Calculated properties

Task: estimate the r²SCAN result for LiTaO3 [R-3c] (remark: doubtful).
Answer: electron effective mass 0.65 m0

Measurements on SnO2 (P42/mnm) find an electron mass of 0.3 m_e (density-of-states).
Q: What does PBE give for scrutinyite-type SnO₂?
A: The electron effective mass is 0.17 m0.

Task: estimate the PBEsol result for NbYO₄ [P4̄m2] (remark: doubtful).
Answer: electron effective mass 0.60 m0

Q: What does LAK give for BaTaSbO6 [F-43m] (on the lattice of SrTaSbO6)?
A: The electron effective mass is 0.37 m0.

Q: What does RPBE give for ordered Hf₀.₅Zr₀.₅GeO₄ [Cm] (on the lattice of HfZrTi2O8)?
A: The electron effective mass is 0.59 m0.

Task: estimate the PBEsol result for TaAlPb₂O₆ [P4/mmm] (remark: doubtful).
Answer: electron effective mass 0.43 m0

Q: What does PBE give for Hf2S3Se [Imm2] (remark: doubtful: the gap is so narrow that the bands may be inverted)?
A: The electron effective mass is 0.23 m0.

Task: estimate the PBE result for matlockite (PbFCl) [P4/nmm] (at 2 GPa).
Answer: electron effective mass 0.41 m0

In experiments on TiBaO3 (P4mm), the electron mass is 6.5 m_e.
Task: estimate the WC result for cubic TiBaO₃.
Answer: electron effective mass 0.57 m0

Q: What does PBEsol+D3(BJ) give for AlBN₂ [P3m1] (-3% uniaxial strain along [11-20])?
A: The electron effective mass is 0.49 m0.

Task: estimate the PBE result for Ti₃N₂O₃ [Cm] (+1% biaxial strain in the (010) plane, other dimensions held).
Answer: electron effective mass 0.90 m0

Task: estimate the LDA+U result for AuSbV₂O₇ [C2] (remark: doubtful).
Answer: electron effective mass 1.88 m0

Q: What does PBE give for ScGaNAs [P3m1]?
A: The electron effective mass is 0.72 m0.

Q: What does PBEsol give for WSi2O6 [C222]?
A: The electron effective mass is 1.26 m0.

Q: What does LDA give for ordered Ga₀.₄Al₀.₆P₀.₂As₀.₈ [I4̄m2]?
A: The electron effective mass is 0.12 m0.

Task: estimate the vdW-DF-C09 result for Sc₂Ge₂Te₅ [P3̄m1].
Answer: electron effective mass 0.50 m0

Task: estimate the LDA result for Ga₃P₂As [Cc].
Answer: electron effective mass 0.07 m0

Task: estimate the PBE result for WCd₂ZnN₄ [Pc] (-1.5% biaxial strain in the (001) plane).
Answer: electron effective mass 0.78 m0

Q: What does PBE+D3 give for CdZnTe2 [R3m]?
A: The electron effective mass is 0.06 m0.

Task: estimate the PBE+D3 result for ordered Cd₀.₈Zn₀.₂Se [Imm2].
Answer: electron effective mass 0.06 m0

Task: estimate the PBEsol result for ordered Rb₀.₅Na₀.₅LiO [Pmn2₁] (-1.2% uniaxial strain along [001]).
Answer: electron effective mass 0.45 m0

Task: estimate the r²SCAN result for ordered CuIn₀.₅Ga₀.₅O₂ [C2/m] (-2% uniaxial strain along [001]).
Answer: electron effective mass 0.47 m0

Task: estimate the r²SCAN result for Sn₂ScKO₆ [Amm2].
Answer: electron effective mass 0.26 m0

Q: What does rSCAN give for ordered Al₀.₂₅In₀.₅Ga₀.₂₅As [P4̄2m] (+1.6% uniaxial strain along [001])?
A: The electron effective mass is 0.05 m0.